Computed values

[TASK] Sc3AlO6 (space group R-3, No. 148), substitutional Br on the O site (site 2 of 2), 1 in 24: net μ_spin per cell = 1 μB, largest atomic spin magnetic moment = 0.345 μB
[r2SCAN+D3(BJ)-ATM] Ba3In2O5Se (space group P4/mmm, No. 123), substitutional Bi on the Se site, 1 in 4: net μ_spin per cell = 1 μB, largest atomic spin magnetic moment = 0.589 μB
[r2SCAN+rVV10] Mg3NbCo8 (space group P3m1), neutral Mg vacancy (next to 12 Co and 4 Mg), 36-atom cell (remark: doubtful): net μ_spin per cell = 37 μB
[rev-vdW-DF2] Mo2Se3Te (space group P3m1, No. 156), substitutional Fe on the Mo site (next to 3 Se and 3 Te), 1 in 8: net μ_spin per cell = 2.001 μB, largest atomic spin magnetic moment = 1.829 μB
[r2SCAN] alpha-nickel molybdate (space group C2/m, No. 12), substitutional Si on the Ni site (site 2 of 2), 1 in 4 (remark: doubtful): net μ_spin per cell = 4 μB, largest atomic spin magnetic moment = 1.616 μB
[r2SCAN] Pd2GeO6, substitutional As on the O site (next to 2 Ge and 1 Pd) in a sheet, 1 in 30: net μ_spin per cell = 1 μB, largest atomic spin magnetic moment = 0.351 μB
[r2SCAN] SrPo (space group Fm-3m), As substituting for Po, 1 in 16 (remark: doubtful): net μ_spin per cell = 0.250 μB, largest atomic spin magnetic moment = 0.144 μB
[r2SCAN] In2Ti2O7 (space group C2/m, No. 12), substitutional H on the O site (2-fold site), 1 in 21: net μ_spin per cell = 1 μB, largest atomic spin magnetic moment = 0.361 μB
[PBEsol] scheelite calcium tungsten oxide, substitutional Au on the W site, 1 in 8: net μ_spin per cell = 3 μB, largest atomic spin magnetic moment = 0.617 μB
[HLE17] In2GaN3 (space group P31m, No. 157), neutral Ga-site vacancy, 36-atom cell: net μ_spin per cell = 3 μB, largest atomic spin magnetic moment = 0.657 μB, median optical excitation energy = 3.868 eV
[r2SCAN] La3O4At (space group P4/mmm, No. 123), substitutional Ba on the La site (4-fold site), 1 in 12: net μ_spin per cell = 1 μB, largest atomic spin magnetic moment = 0.136 μB
[PBEsol+SOC] CdAs2 (cadmium diarsenide) (space group I4_122, No. 98), substitutional Re on the Cd site, 1 in 8 (remark: doubtful): net μ_spin per cell = 0.362 μB, largest atomic spin magnetic moment = 0.197 μB, maximum absolute site-resolved orbital moment m_orb = 0.012 μB
[r2SCAN+D3(BJ)-ATM] TiO2(B) (space group C2/m), P substituting for O (site 2 of 4), 1 in 24: net μ_spin per cell = 1 μB, largest atomic spin magnetic moment = 0.374 μB
[HISS] VSnS4 (space group P2/c, No. 13), neutral S-site vacancy (next to 2 Sn and 1 V), 24-atom cell: net μ_spin per cell = 6 μB, largest atomic spin magnetic moment = 1.823 μB
[TASK] CsK2YbP2O8 (space group P-3m1, No. 164), neutral antisite Yb on the K sublattice, 28-atom cell (remark: 4f levels left out; 4f moments left out): net μ_spin per cell = 1 μB, largest atomic spin magnetic moment = 0.141 μB
[LAK] 3C-gallium(III) phosphide, substitutional Se on the Ga site, 12.5% Se (remark: doubtful): net μ_spin per cell = 0.312 μB, largest atomic spin magnetic moment = 0.080 μB
[r2SCAN] GaAlAs2 (space group P3m1), Pb substituting for Ga (site 1 of 3), 1 in 12 (remark: doubtful: the moment doesn't fit the electron count, so bands are partly filled on this k-mesh): net μ_spin per cell = 0.735 μB, largest atomic spin magnetic moment = 0.064 μB
[PBEsol] Lu4Zr3O12 (space group P-1, No. 2), substitutional vanadium on the Zr site (site 2 of 2), 1 in 6: net μ_spin per cell = 1 μB, largest atomic spin magnetic moment = 0.792 μB
[MGGAC] CsH (cesium hydride) (space group P-6m2, No. 187), neutral H-site vacancy, 36-atom cell: net μ_spin per cell = 1.011 μB, largest atomic spin magnetic moment = 0.017 μB
[LAK] Al5B20C2N23 (space group P1, No. 1), far pair (remark: doubtful: the moment doesn't fit the electron count, so bands are partly filled on this k-mesh): net μ_spin per cell = 1.054 μB, largest atomic spin magnetic moment = 0.328 μB
[rVV10] Hf2PtS4Se2 (space group P3m1, No. 156), neutral S-site vacancy (site 4 of 4), 36-atom cell (remark: doubtful: the moment doesn't fit the electron count, so bands are partly filled on this k-mesh): net μ_spin per cell = 1.087 μB, largest atomic spin magnetic moment = 0.092 μB
[PBEsol] Cd3ZnS4 (space group Cc, No. 9), neutral Cd-site vacancy (site 3 of 3), 32-atom cell (remark: doubtful: the moment doesn't fit the electron count, so bands are partly filled on this k-mesh): net μ_spin per cell = 0.972 μB, largest atomic spin magnetic moment = 0.210 μB
[PBEsol] CdP2 (cadmium diphosphide) (space group Pna2_1, No. 33), substitutional Ni on the P site (site 2 of 2), 1 in 16 (remark: doubtful): net μ_spin per cell = 0.320 μB, largest atomic spin magnetic moment = 0.090 μB
[SCAN+rVV10] Sr2ZnTe2F2 (space group P-4m2, No. 115), substitutional O on the F site (site 2 of 2), 1 in 8: net μ_spin per cell = 0.998 μB, largest atomic spin magnetic moment = 0.079 μB